First-principles data

Task: estimate the DFT (r2SCAN) result for CoCu₄Ni₅ (P4/mmm).
Answer: energy of formation 0.1 eV per atom

Q: What does WC give for a neutral N vacancy (next to 1 Al, 4 Sc and 1 Y) in Y3Sc4AlN8 (P2) (32-atom cell)?
A: The computed widest gap near the Fermi level is 0.246 eV and the computed gap between filled and empty levels is 0.000 eV.